Simulation summary

formula & space group & method & unscreened plasma frequency [eV] & Fermi velocity vF (rms) [×10⁵ m/s] & ρ·λ [×10⁻¹⁶ Ω m²] & smallest principal plasma frequency [eV] & maximum plasma energy ħω_p [eV] & product of bulk resistivity and mean free path (ρ0λ) along the optimal axis [×10⁻¹⁶ Ω m²] \\
\hline
Ir2PdZn8 & No. 65 & DFT (r2SCAN) & 4.80 & 5.80 & 13.3 & 4.23 & 5.75 & 9.00 \\
MoFe2Ni9 & No. 123 & DFT (r2SCAN) & 2.81 & 2.23 & 17.5 & 1.99 & 3.13 & 14.6 \\
CaCu6As4 & No. 139 & DFT (r2SCAN) & 4.36 & 6.26 & 16.6 & 3.97 & 4.55 & 15.8 \\
Y6Sb5S & No. 12 & r2SCAN+rVV10 & 3.01 & 7.20 & 39.5 & 2.91 & 3.14 & 36.3 \\